Computed values

Experiment gives Si (phase not stated) a Debye temperature of 645 K (low temperature limit). When R8 silicon is calculated with PBE (remark: doubtful), the Debye temperature Θ_D from the average sound velocity is 609.7 K.

We ran PBEsol+D3(BJ) on intermetallic BaAlGa (space group #187) and found that its Debye temperature Θ_D from the average sound velocity is 261.9 K.

When tin silicide (SnSi₇) (space group #38) is calculated with PET-OMat-S (machine-learned potential), the Debye temperature Θ_D from the average sound velocity is 483.2 K.

We ran PET-OMAD-S (machine-learned potential) on intermetallic HfCu (space group #221) and found that its Debye temperature Θ_D from the average sound velocity is 212.7 K.

When indium gallium aluminum phosphide (InGaAlP₃) (space group #8) is calculated with MACE-MPA-0 (machine-learned potential), the Debye temperature Θ_D from the average sound velocity is 384.1 K.

When Sn2Ge3Si3 (space group Cm) is calculated with GFN1-xTB (tight binding), the Debye temperature Θ_D from the average sound velocity is 292.4 K.

When Al₅As₅InP (space group #8) is calculated with GFN1-xTB (tight binding), the Debye temperature Θ_D from the average sound velocity is 287.8 K.

We ran PBEsol on magnesium cadmium zinc sulfide (MgCdZnS₃) (space group #156) and found that its Debye temperature Θ_D from the average sound velocity is 281.9 K.